compound & space group & system & expt. & method & remark & formation energy [eV/atom] \\
\hline
Cd$_{4}$SnSiO$_{8}$ & C2/m, no. 12 & - & - & SevenNet-0 (machine-learned potential) & - & -1.5 \\
lanthanum orthotantalate (LaTaO$_{4}$) & C2/c, no. 15 & - & - & MACE-MPA-0+D3(BJ) (machine-learned potential) & - & -3.5 \\
dibarium nitride (Ba$_{2}$N) & R$\bar{3}$m, no. 166 & - & - & PBEsol & doubtful & -0.5 \\
theta-Al2O3 & C2/m & - & Al2O3 (rhombohedral, R-3c): formation enthalpy = -1675.7 kJ/mol, or -3.4735 eV/atom (298 K) & SevenNet-0 (machine-learned potential) & - & -3.0 \\
t-hafnium dioxide & - & - & HfO2 (phase not stated): formation enthalpy = -1113 kJ/mol (298 K) & vdW-DF-cx & - & -3.7 \\
Al$_{4}$AsSb$_{3}$ & P$\bar{4}$3m, no. 215 & - & - & PBEsol & - & -0.2 \\
Ag$_{4}$Pb$_{2}$HfSnSe$_{8}$ & C2, no. 5 & - & - & PBEsol & doubtful: it includes the strain energy of another functional's geometry & -0.3 \\
Ag2Nb4O11 & R3c & - & - & PBEsol & - & -2.3 \\
HfPtS$_{2}$Se$_{2}$ & Pm, no. 6 & - & - & PBEsol & doubtful: it includes the strain energy of another functional's geometry & -0.9 \\
MoVS4 & Pmma & sheet, 1 layer & - & PBE+D3(BJ) & - & -0.9 \\
InGaSe$_{2}$ & Pm, no. 6 & - & - & r²SCAN+D3(BJ)-ATM & doubtful: it includes the strain energy of another functional's geometry & -0.7 \\
Si3GeO8 & C2 & - & - & revPBE & doubtful: it includes the strain energy of another functional's geometry & -2.3 \\
W$_{2}$Mo$_{2}$S$_{7}$Se & Pm, no. 6 & - & - & PET-OMAD-S+D3(BJ) (machine-learned potential) & - & -1.0 \\
SnGeO$_{4}$ & P2$_{1}$/c, no. 14 & - & - & SevenNet-0 (machine-learned potential) & - & -1.5 \\
Sb4SeS5 & Cm & - & - & PBE+D3(BJ) & - & -0.3 \\
Hf$_{2}$S$_{3}$Se & Cm, no. 8 & atomically thin sheet, 1 layer & - & r²SCAN+rVV10 & doubtful: it includes the strain energy of another functional's geometry & -1.7 \\
Pb$_{2}$HfZrO$_{6}$ & P4/mmm, no. 123 & - & - & MACE-MPA-0 (machine-learned potential) & - & -2.6 \\
ZnScGaO$_{4}$ & Imma, no. 74 & - & - & PBEsol & doubtful: it includes the strain energy of another functional's geometry & -2.4 \\
WMo$_{3}$S$_{8}$ & Pmm2, no. 25 & - & - & PW91 & doubtful: it includes the strain energy of another functional's geometry & -0.9 \\
Cr$_{2}$IBr$_{5}$ & - & atomically thin sheet & - & PBEsol & - & -0.9 \\
InAlO$_{3}$ & R32, no. 155 & - & - & r2SCAN & doubtful: it includes the strain energy of another functional's geometry & -2.5 \\
AlIn2GaP4 & P-42m & - & - & MS2 & doubtful: it includes the strain energy of another functional's geometry & -0.4 \\
Ni$_{3}$O$_{4}$ spinel & - & - & - & PBEsol & - & -0.9 \\
ZrTi3Li4 & I4mm & - & - & PBEsol & - & 0.1 \\